Si2AlMo2N5 (R3m)
functional: DFT-r2SCAN
density of states within about 0.2 eV of the Fermi level: 0.196 states/eV per atom

bcc indium
functional: PBEsol+SOC
density of states within about 0.2 eV of the Fermi level: 0.484 states/eV per atom
mean Fermi velocity: 14.13 10⁵ m/s

PtNi$_{3}$ (#47), +0.8% uniaxial strain along [010]
functional: DFT (LDA)
density of states within about 0.2 eV of the Fermi level: 1.680 states/eV per atom
spin polarisation near the Fermi level: -63.18 %
largest spin moment on one atom: 0.667 μB

InGaNAs (#156), +1% biaxial strain in the (11-20) plane
functional: DFT-PBEsol
density of states within about 0.2 eV of the Fermi level: 0.111 states/eV per atom
energy relative to the unstrained cell: 1.513 meV/atom
mean in-plane stress, positive in tension: 1.550 GPa

VSnS$_{4}$ (#10)
functional: PBE+D3(BJ)
density of states within about 0.2 eV of the Fermi level: 0.456 states/eV per atom
spin polarisation near the Fermi level: 61.13 %
largest spin moment on one atom: 0.804 μB

Fe$_{2}$MnPt$_{3}$Ni$_{2}$ (#47)
functional: PW91
density of states within about 0.2 eV of the Fermi level: 0.844 states/eV per atom
spin polarisation near the Fermi level: -32.83 %
largest spin moment on one atom: 3.309 μB

dibarium nitride (#166)
functional: r²SCAN+rVV10
density of states within about 0.2 eV of the Fermi level: 0.531 states/eV per atom
mean Fermi velocity: 3.108 10⁵ m/s

Mo$_{6}$RuNi (#200), -4.5% uniaxial strain along [001]
functional: DFT (LDA)
density of states within about 0.2 eV of the Fermi level: 1.235 states/eV per atom

Bi2Te3-type In2Te3 (R-3m)
functional: optB88-vdW
density of states within about 0.2 eV of the Fermi level: 0.301 states/eV per atom

PbCdTe$_{2}$ (#187), at 4.5 GPa
functional: DFT (LDA)
density of states within about 0.2 eV of the Fermi level: 0.451 states/eV per atom

VWC (Pmn21), -0.8% uniaxial strain along [100]
functional: RPBE
density of states within about 0.2 eV of the Fermi level: 0.539 states/eV per atom

SbTe (#225)
functional: DFT-PBE
remark: doubtful
density of states within about 0.2 eV of the Fermi level: 0.718 states/eV per atom
mean Fermi velocity: 12.45 10⁵ m/s

fluorite-type Al$_{2}$Cu, +1% biaxial strain in the (111) plane, other dimensions held
functional: DFT-PBEsol
density of states within about 0.2 eV of the Fermi level: 0.284 states/eV per atom
mean Fermi velocity: 11.33 10⁵ m/s
energy relative to the unstrained cell: 2.181 meV/atom
mean in-plane stress, positive in tension: 2.433 GPa

iron mononitride (#194)
functional: r²SCAN+rVV10
density of states within about 0.2 eV of the Fermi level: 0.467 states/eV per atom
mean Fermi velocity: 4.264 10⁵ m/s
spin polarisation near the Fermi level: -26.49 %
largest spin moment on one atom: 1.785 μB

AgInNF (P3m1)
functional: optB88-vdW
density of states within about 0.2 eV of the Fermi level: 0.494 states/eV per atom
mean Fermi velocity: 3.504 10⁵ m/s

Nb$_{2}$ZrC (#194)
functional: r²SCAN+rVV10
density of states within about 0.2 eV of the Fermi level: 0.947 states/eV per atom

Pb2HfRuO6 (Fm-3m), +2.25% uniaxial strain along [110]
functional: DFT-PBE
density of states within about 0.2 eV of the Fermi level: 0.294 states/eV per atom
spin polarisation near the Fermi level: -96.98 %
largest spin moment on one atom: 1.479 μB
energy relative to the unstrained cell: 3.999 meV/atom
uniaxial stress, positive in tension: 4.254 GPa

BFN (#123)
functional: DFT (LDA)
density of states within about 0.2 eV of the Fermi level: 0.256 states/eV per atom
spin polarisation near the Fermi level: -42.59 %
largest spin moment on one atom: 3.092 μB

GdRu$_{2}$Pb$_{2}$ (#139)
functional: DFT-PBEsol
density of states within about 0.2 eV of the Fermi level: 0.917 states/eV per atom
spin polarisation near the Fermi level: -27.02 %
largest spin moment on one atom: 6.754 μB

PtCdC$_{2}$ (#129), at 5 GPa
functional: DFT-PBE
density of states within about 0.2 eV of the Fermi level: 0.077 states/eV per atom

Hf3Ti2N5 (R-3m), -2.25% biaxial strain in the (0001) plane
functional: DFT-PBEsol
density of states within about 0.2 eV of the Fermi level: 0.331 states/eV per atom
energy relative to the unstrained cell: 17.93 meV/atom
mean in-plane stress, positive in tension: -12.18 GPa

Nb2Cr2CN (P4mm), -1.5% uniaxial strain along [100]
functional: DFT-PBEsol
density of states within about 0.2 eV of the Fermi level: 0.410 states/eV per atom
energy relative to the unstrained cell: 3.433 meV/atom
uniaxial stress, positive in tension: -6.646 GPa

GaTaSe$_{4}$ (#10)
functional: DFT-PBE
density of states within about 0.2 eV of the Fermi level: 0.292 states/eV per atom

ZrAg5Sn2 (Pmm2), -2% biaxial strain in the (100) plane
functional: DFT-PBEsol
density of states within about 0.2 eV of the Fermi level: 0.445 states/eV per atom
energy relative to the unstrained cell: 7.837 meV/atom
mean in-plane stress, positive in tension: -3.409 GPa

B2 lithium auride
functional: WC
density of states within about 0.2 eV of the Fermi level: 0.244 states/eV per atom
mean Fermi velocity: 10.95 10⁵ m/s

NbW$_{2}$Si$_{6}$ (#21), +3% uniaxial strain along [100], other dimensions held
functional: DFT-PBEsol
density of states within about 0.2 eV of the Fermi level: 0.253 states/eV per atom
energy relative to the unstrained cell: 14.69 meV/atom
uniaxial stress, positive in tension: 11.06 GPa

FePt2Ni (P4/mmm)
functional: DFT-r2SCAN
density of states within about 0.2 eV of the Fermi level: 0.591 states/eV per atom
spin polarisation near the Fermi level: -51.69 %
largest spin moment on one atom: 3.462 μB

rock-salt SiC (Fm-3m)
functional: LAK
density of states within about 0.2 eV of the Fermi level: 0.090 states/eV per atom

Nb$_{3}$MoO$_{6}$ (#146)
functional: DFT-PBE
density of states within about 0.2 eV of the Fermi level: 0.631 states/eV per atom

NiMo (#123)
functional: DFT-r2SCAN
density of states within about 0.2 eV of the Fermi level: 1.017 states/eV per atom
mean Fermi velocity: 4.045 10⁵ m/s

SrHfSb$_{6}$ (#8)
functional: DFT-PBEsol
density of states within about 0.2 eV of the Fermi level: 0.480 states/eV per atom

LaNi$_{2}$PbSi (#107)
functional: DFT-PBEsol
density of states within about 0.2 eV of the Fermi level: 0.780 states/eV per atom